Calculated properties

## LuPd2Sc (Fm-3m)
r2SCAN meta-GGA results
shear modulus G: 36 GPa
Young modulus: 97 GPa

## Er2Sn2SiTe (Cmcm)
r2SCAN meta-GGA results
remark: 4f moments left out
net magnetic moment μ: 0.00 μB/atom

## Fe3AlSi2P (Pmma)
r2SCAN meta-GGA results
remark: the magnetic order is undecided
largest local moment: 0.21 μ_B
volume magnetization μ0M: 0.00 T
modulus of the electron spin polarization P(EF): 0.00 %
FM stabilisation energy against the most favourable competing order: 0.0 meV per magnetic atom

## KCu3Zr2O6 (P63/mcm), (11-22) surface
r2SCAN meta-GGA results
γ_surf: 0.87 J m-2